CdSiCl6 (space group R-3)
functional: DFT-LDA
harmonic average of the effective mass of holes over crystal directions: 1.784 m_0

tetragonal CaMgAsH (space group P4/nmm, no. 129)
functional: LDA+SOC
harmonic average of the effective mass of holes over crystal directions: 0.572 m_0
polycrystalline shear modulus in the Voigt-Reuss-Hill approximation: 33.63 GPa
Young's modulus (Voigt–Reuss–Hill average): 82.53 GPa
elastic tensor component C11: 120.9 GPa
elastic tensor component C12: 16.02 GPa